{"compound": "RhAl", "space_group": "Pm-3m", "system": "randomly placed interstitial N atoms, 6.1 per 100 lattice sites, atoms at rest, averaged over directions", "method": "PBEsol + Kubo-Greenwood", "remark": "not checked against measurements; a cell changed shape, which a film might not allow; not fully relaxed", "ρ_res [μΩ cm]": 175, "ratio of residual resistivity ρ_0 to defect content [μΩ cm per % of sites]": 29}
{"compound": "amorphous In-Ga-Zn-O (In:Ga:Zn = 1:1:4)", "system": "Ga atom (bonded to 5 O at 1.83 to 2.15 Å), sample 3, generated by quenching, no defect introduced", "method": "HSE06 on r2SCAN geometries", "remark": "such values missed their lab check; a learned potential made the glass", "C_Q(⁷¹Ga) [MHz]": 26.6}
{"compound": "Cu", "space_group": "Fm-3m", "system": "H-H pair (interstitial H), 108-site supercell, 2.58 Å apart, sharing 2 host neighbours, each H beside 6 Cu", "method": "r²SCAN", "change in relaxation volume upon pair formation [Å³]": 0.0, "maximum displacement d_max of the host atoms [angstrom]": 0.07, "partial charge on hydrogen from Bader analysis [e]": -0.28, "closest H-Cu contact [angstrom]": 1.81}
{"compound": "3C-carborundum", "space_group": "No. 216", "system": "V_C, 3C polytype, charge +1, spin 1/2, about Cs symmetry, nucleus: C with 4 Si at 1.86 to 1.89 Å, 1.86 Å from the atom with the most spin, mean of 4 alike", "method": "r2SCAN on HSE06 geometries", "remark": "in a test radical the isotropic part was over 25% off the all-electron value", "isotropic HFCC for ¹³C [MHz]": 19.6, "dipolar ¹³C hyperfine coupling constant T (A∥ = a_iso + 2T) [MHz]": 3.13}
{"compound": "gas-phase ion-pair formation e⁻ + AlMe2(dmae) → AlMe2⁻ + dmae⁺ (rearranged) + e⁻", "system": "dmae: 2-dimethylaminoethoxo", "method": "r2SCAN-D4//ωB97X-D3(BJ)", "remark": "not checked against measurements", "thermodynamic energy threshold E_thr at 0 K [eV]": 9.93}
{"compound": "tetragonal CuAl2 (copper dialuminide)", "space_group": "No. 140", "system": "Ru_Cu", "method": "RPBE + defect scattering theory", "remark": "not checked against measurements", "Tr(Δρ_0)/(3c) (c → 0) [μΩ cm per at.%]": 6.97}
{"compound": "amorphous Si3N4 with 4.3×10¹⁴ cm⁻² NH2 and 4.3×10¹⁴ cm⁻² NH", "system": "Ge2H6 adsorbed, 1.16 nm² surface unit cell", "method": "transition-state theory on HSE06-D3(BJ)//r2SCAN+rVV10", "remark": "not checked against measurements; one patch of a glass that a learned potential made; the slab has a lower form", "molecular desorption activation energy from the local Arrhenius slope at 250 °C [eV]": 0.55, "common logarithm of k_des in s⁻¹ for the molecularly adsorbed species leaving intact at 150 °C": 9.5, "common logarithm of k_des in s⁻¹ for the molecularly adsorbed species leaving intact at 250 °C": 10.7, "common logarithm of k_des in s⁻¹ for the molecularly adsorbed species leaving intact at 350 °C": 11.6, "common logarithm of k_des in s⁻¹ for the molecularly adsorbed species leaving intact at 450 °C": 12.1}
{"compound": "gas-phase reaction GaH2(CF3) → GaH(CF3) + H", "method": "ωB97M(2)//PBE0-D3(BJ)", "remark": "not checked against measurements", "BDE at 298 K [kJ/mol]": 339.5}
{"compound": "oxygen vacancy in amorphous indium–gallium oxide (In:Ga atomic ratio 1:1)", "system": "180-atom supercell, sample 1, E_F at the CBM, referenced to ½O2", "method": "r²SCAN", "remark": "a learned potential made the glass; not checked against measurements; corrected for the glass's own relaxation", "defect formation energy at the lowest-energy site, q = +2 [eV]": 1.56}
{"compound": "clean Si0.5Ge0.5(001)-(2×1), coherently strained to the Si lattice constant (−2.0%)", "system": "reaction SiH3CH3(g) → SiH2CH3* + H* (dissociative adsorption; SiH2CH3 goes to the Si atom and H to the Ge atom) at the two atoms of one dimer (bare Si and bare Ge), surface cell area 2.36 nm²", "method": "rev-vdW-DF2//r2SCAN+rVV10", "remark": "not checked against measurements; one random arrangement of the alloy", "precursor-state adsorption energy before reaction (negative = bound) [eV]": -0.42, "reaction energy relative to the separated reactants [eV]": -1.64}
{"compound": "c-elemental silicon", "system": "Au_Si-H_i complex, charge -1, spin 1/2, about C1 symmetry, nucleus: Au with 1 H at 1.62 Å and 4 Si at 2.39 to 2.45 Å, part of the defect, 2.45 Å from the atom with the most spin", "method": "HSE06", "Voronoi spin population of the atom [electrons]": 0.164, "local s-channel spin population (PAW-sphere projection) [electrons]": -0.002, "p contribution to the site's PAW-sphere spin magnetisation [electrons]": 0.081, "d-orbital spin population in the atom's PAW sphere [electrons]": 0.036}
{"compound": "amorphous In-Ga-Zn-O (In:Ga:Zn = 3:1:2)", "system": "96 O atoms, sample 6, generated by quenching, no defect introduced", "method": "r²SCAN", "remark": "not checked against measurements; a learned potential made the glass", "mean initial-state O 1s core-level shift (CLS) of the 15 sites with 3 In and 1 Zn nearest neighbours, relative to the mean binding energy of all O sites [eV]": -0.04, "average initial-state chemical shift in O 1s binding energy for the 6 sites that are 4-fold coordinated by indium, referenced to the mean over all oxygen sites [eV]": -0.04, "mean initial-state O 1s core-level shift (CLS) of the 3 sites with 1 In and 2 Ga nearest neighbours, relative to the mean binding energy of all O sites [eV]": 0.20, "mean deviation of the initial-state 1s binding energy from the all-oxygen average for the 7 oxygen atoms bonded to 1 In, 1 Ga and 1 Zn [eV]": 0.03, "mean deviation of the initial-state 1s binding energy from the all-oxygen average for the 10 oxygen atoms bonded to 1 In, 1 Ga and 2 Zn [eV]": 0.33, "mean initial-state O 1s core-level shift (CLS) of the 4 sites with 1 In and 3 Zn nearest neighbours, relative to the mean binding energy of all O sites [eV]": -0.31}
{"compound": "wurtzite zinc(II) oxide", "system": "Al_Zn-V_Zn complex, charge 0, spin 1/2, about C1 symmetry, nucleus: Zn with 4 O at 1.93 to 2.01 Å, 2.01 Å from the atom with the most spin", "method": "DD-PBE0 on HSE06 geometries", "remark": "the isotropic part lacks core polarization", "⁶⁷Zn isotropic hyperfine interaction A_iso [MHz]": -17.3, "Zn-67 anisotropic HFCC A_dip (A∥ = A_iso + 2A_dip) [MHz]": 2.23}
{"compound": "amorphous Al2O3 with 7.2 F per nm²", "system": "F atom (bonded to Xe) of intact adsorbed XeF2, coverage 0.90 per nm²", "method": "PBEsol ΔSCF on r2SCAN+rVV10 geometries", "remark": "not checked against measurements; one small patch, and a learned potential made the glass; the surface is metastable, as it has a lower form; at best metastable, as a reacted form is lower; less sure, as electrons probably drifted into a level that the hole pulls down", "F 1s core-level shift (CLS) from the line of F bound to Xe in gas-phase XeF2 [eV]": 0.51}
{"compound": "aqueous conversion of [Ga(C4H3O6)(H2O)3] (octahedral, singlet, ligand bound by 1 alcohol O and 2 carboxyl O, protonated at alcohol O) to [Ga(C4H4O6)(OH)(H2O)3] (octahedral, singlet, ligand bound by 1 alcohol O and 1 carboxyl O, protonated at alcohol O and carboxyl O)", "system": "balanced by liquid water; ligand, in any protonation state: L-tartrate", "method": "ωB97M-V/SMD//B3LYP-D4 with 12 explicit outer waters and a learned potential's vibrations", "remark": "not checked against measurements; unsure by about 10 kJ/mol", "standard Gibbs energy difference (products − reactants) at 25 °C [kJ/mol]": 0.0}
{"compound": "amorphous In-Ga-Zn-O (In:Ga:Zn = 3:1:1)", "system": "O atom (bonded to 4 In; 2.85 Å from the defect) at an O vacancy holding one H (charge +1; as H on metal; the missing O was bonded to 3 In; nearest metals In at 2.0 Å, In at 2.1 Å, In at 2.2 Å, In at 3.2 Å and Ga at 3.6 Å)", "method": "r²SCAN", "remark": "not checked against measurements; a learned potential made the glass; without the cell's charged background, about 0.2 eV higher per unit of positive charge; with the core hole its sign may differ", "initial-state O 1s binding energy relative to the average for oxygen in the defect-free film [eV]": 0.00, "ΔE_B(O 1s, initial state) with respect to the same site in the defect-free cell [eV]": 0.21}
{"compound": "atomic F adsorbed on hydroxylated tetragonal SrTiO3(001), SrO-ended, with 3.3 OH that bridge two Sr and 3.3 lattice OH per nm²", "system": "at an adsorbate coverage of 0.83 per square nanometre", "method": "ωB97M-V//r2SCAN+rVV10", "remark": "not checked against measurements; the real surface's reconstruction is left out; the surface is metastable, as it has a lower form; a bond of the surface opens", "adsorption energy E_ads (negative = exothermic) [eV]": -2.58, "adsorption energy using one-half the total energy of free F2 as the zero [eV]": -1.76}
{"compound": "baddeleyite-type hafnium dioxide", "system": "F_O-V_O complex, defect charge +1, O sites with CN = 4 (host O–Hf 2.14–2.25 Å) and CN = 3 (host O–Hf 2.04–2.14 Å)", "method": "r²SCAN", "net Bader charge of one hafnium atom located 1.6 Å from the centre of the defect [e]": 2.30, "O QTAIM charge (single atom, 2.4 Å from the defect centre, lower-valued of 2 site types there) [e]": -1.37, "average Bader charge of 2 O atoms 2.4 Å from the defect center (higher-valued of 2 types at that distance) [e]": -1.30, "net Bader charge of one hafnium atom located 2.7 Å from the centre of the defect [e]": 2.50, "net Bader charge of one hafnium atom located 2.8 Å from the centre of the defect [e]": 2.67, "net Bader charge of one hafnium atom located 3.0 Å from the centre of the defect [e]": 2.10}
{"compound": "hexagonal MoP (molybdenum monophosphide)", "space_group": "No. 187", "system": "free-standing (0001) slab, 1.11 nm thick,, thickness 7 atomic layers, two Mo-terminated surfaces, T = 300 K, I ∥ [11-20]", "method": "r²SCAN", "remark": "not checked against measurements", "ballistic electrical conductance per unit width with a rigid -0.2 eV shift of the Fermi level [G₀/nm]": 11.5, "ballistic electrical conductance per unit width with a rigid -0.1 eV shift of the Fermi level [G₀/nm]": 10.3, "ballistic electrical conductance per unit width with a rigid +0.1 eV shift of the Fermi level [G₀/nm]": 6.70, "ballistic electrical conductance per unit width with a rigid +0.2 eV shift of the Fermi level [G₀/nm]": 8.30}
{"compound": "SiI2/MoSi2(10-11) (hexagonal phase, Si termination)", "method": "rev-vdW-DF2", "remark": "the surface itself rearranges", "vibrational zero-point energy change accompanying adsorption [eV]": 0.03, "Bader net charge Q_ads [e]": -0.20, "work function change upon adsorption at one adsorbate per 1.07 nm² [eV]": -0.08, "highest harmonic wavenumber of the adsorbate [cm-1]": 379}
{"compound": "thermal ALD of Al3Ta on Al-terminated Al3Ta(110) from TaCp(CO)4, then Al(N(CH3)2)3, then H2", "system": "doses: 10 Pa for 2 s then 100 Pa for 10 s then 100 Pa for 10 s, with 5 s purges", "method": "a mean-field microkinetic model on r2SCAN+rVV10//rev-vdW-DF2 (worse than guessing on published processes)", "remark": "this model missed its lab check; the model has no sink for the precursor's carbon, so any that stays limits growth; no growth of Al3Ta, with solid TaC favoured; that may be false, as this functional puts deposition too far uphill", "net areal density of Al atoms added per cycle at 100 °C [atoms/nm²]": 0.00, "net areal density of Ta atoms added per cycle at 100 °C [atoms/nm²]": 0.00, "net areal density of Al atoms added per cycle at 200 °C [atoms/nm²]": 0.00, "net areal density of Ta atoms added per cycle at 200 °C [atoms/nm²]": 0.00}
{"compound": "gas-phase reaction AlCl3(C2H4) → AlCl3 + C2H4", "method": "r2SCAN-D4//PBE0-D3(BJ)", "remark": "this method missed its lab check", "BDE at 298 K [kJ/mol]": 56.6}
{"compound": "NiSi", "space_group": "Pnma", "system": "Pd on Si's site", "method": "optB86b-vdW on r2SCAN geometries", "remark": "not checked against measurements; may not be converged with the cell's size", "E_sol(Pd), μ_Pd = E_bulk(Pd), μ_Si = E_bulk(Si) [eV]": 1.12}
{"compound": "wurtzite Al0.67Sc0.33N with compensating vacancies on 2.08% of the cation sites and compensating vacancies on 2.08% of the N sites", "system": "stress-free, one quasi-random Al31Sc16N47 cell, lowest unconstrained path found for polarization reversal in 48 formula units", "method": "r2SCAN+rVV10", "V‡ per cation site [Å³]": 23.32, "c/a ratio at the transition state": 1.512, "calculated bandgap (at the transition state) [eV]": 1.8}
{"compound": "amorphous InGaZnO4 of low density (5.53 g/cm³)", "system": "24 Ga atoms, defect-free, quenched sample 5", "method": "r2SCAN with semicore states", "remark": "such values missed their lab check; a learned potential made the glass", "mean abs(C_Q) of Ga-71 over all sites [MHz]": 18.8, "magnitude of the ⁷¹Ga quadrupole coupling constant C_Q averaged over the 21 atoms with 4 O nearest neighbors [MHz]": 19.1, "magnitude of the ⁷¹Ga quadrupole coupling constant C_Q averaged over the 3 atoms with 5 O nearest neighbors [MHz]": 17.0}
{"compound": "amorphous MoO3 with 4.1 OH/nm² (model of the native oxide on Mo)", "system": "reaction O-H* + HfCp(NMe2)3 → O-Hf(C5H5)(NMe2)2* + HNMe2 (HfCp(NMe2)3 = (cyclopentadienyl)tris(dimethylamido)hafnium), 1.46 nm² surface unit cell", "method": "rev-vdW-DF2//r2SCAN+rVV10", "remark": "not checked against measurements; one patch of a glass that a learned potential made", "final-state energy with products adsorbed, relative to reactants at infinite separation [eV]": -2.27, "E(separated products) − E(separated reactants) [eV]": -1.62, "by-product desorption energy [eV]": 0.65}
{"compound": "gaseous SiH2F", "system": "name: fluorosilyl radical", "method": "ωB97M-V without VV10//ωB97X-D3(BJ)", "permanent dipole moment [D]": 1.23}
{"compound": "epitaxial Fe lattice-matched in-plane to TiN(111), with a full layer of O at the positions of the next N atoms", "method": "r2SCAN+rVV10", "remark": "this method missed its lab check on wetting; an idealized termination", "film growth energy per atom for ML 1 with unstrained bulk metal as the reference (negative sign = wetting) [eV]": 1.62, "per-atom energy of added monolayer 2 with the unstrained bulk metal as zero [eV]": 0.01, "per-atom energy of added monolayer 3 with the unstrained bulk metal as zero [eV]": 0.57, "change in surface energy on adding the first monolayer, relative to the bulk metal [J/m^2]": 3.36, "E_b per atom at 1 ML vs. free atoms (positive = bound) [eV]": 3.26}
{"compound": "*SiI2CH3 → *CH3 + *SiI2 on the Si-terminated (112) facet of tetragonal-phase WSi2", "method": "harmonic transition-state theory on rev-vdW-DF2", "remark": "this method missed its lab check on barriers; only an estimate, as no saddle converged", "lg(k_fwd/s⁻¹) at 200 °C": 2.7, "lg(k_fwd/s⁻¹) at 300 °C": 4.4, "lg(k_fwd/s⁻¹) at 400 °C": 5.6}
{"compound": "gas-phase dissociative electron attachment e⁻ + Te(tBu)F → Te(tBu)⁻ + F", "method": "CCSD(T)//ωB97X-D3(BJ)", "remark": "not checked against measurements", "thermodynamic energy threshold E_thr at 0 K [eV]": 1.81}
{"compound": "rhombohedral La2Zn17", "space_group": "No. 166", "system": "relaxed using the r2SCAN functional", "method": "PBEsol + Boltzmann transport with a constant mean free path", "remark": "not checked against measurements", "transverse orbital magnetoresistance Δρ/ρ at Bλ = 100 T nm (averaged over three axes) [%]": 4.1, "transverse orbital magnetoresistance Δρ/ρ at Bλ = 1000 T nm (averaged over three axes) [%]": 100, "orbital LMR at B × MFP = 100 T nm (mean of three axes) [%]": 2.2, "orbital LMR at B × MFP = 1000 T nm (mean of three axes) [%]": 28}
{"compound": "In2O3 with an amorphous structure", "system": "O atom (bonded to 3 In; 3.58 Å from the defect) at an O vacancy (charge 0; the missing O was bonded to 4 In; nearest metals In at 1.8 Å, In at 2.2 Å, In at 2.9 Å, In at 3.0 Å and In at 3.1 Å)", "method": "r²SCAN", "remark": "not checked against measurements; a learned potential made the glass; it may ionize in a larger cell; includes a lasting rearrangement of the glass; with the core hole its sign may differ", "initial-state O 1s binding energy relative to the average for oxygen in the defect-free film [eV]": -0.08, "ΔE_B(O 1s, initial state) with respect to the same site in the defect-free cell [eV]": 0.12}